[optB86b-vdW] Sb4Al3PAs6 (R3m) (remark: doubtful: it includes the strain energy of another functional's geometry): E_f = 0.00 eV atom⁻¹
[GGA-PBEsol] L12 MnNi3 (Pm-3m), +2% uniaxial strain along [001], other dimensions held: mean density of states in a window of roughly ±0.2 eV centred on EF = 1.118 states/eV per atom, avg. Fermi velocity vF = 2.424 10⁵ m/s, spin polarisation of the electronic states near the Fermi level = 11.81 %, largest on-site spin moment = 3.109 μ_B, strain-induced change in total energy = 3.687 meV/atom, uniaxial stress (tension positive) = 5.502 GPa [measured: unstrained MnNi3 (Pm-3m): ordered moment = 3.2 μB (for Mn, ordered alloy)]
[MACE-MPA-0 (machine-learned potential)] Rb2SeCl4I2 (I4/m): lowest ω_opt(Γ) (< 0 if imaginary) = 26.65 1/cm
[r²SCAN] ordered Hf0.5Zr1.5Pd (P4mm): a = 3.317 Å, unit-cell parameter c = 10.82 Å, crystal density = 9.280 g cm⁻³, nearest-neighbor distance averaged over all atoms = 2.888 Å, Hf–neighbour distance averaged over the 14 closest atoms = 3.151 Å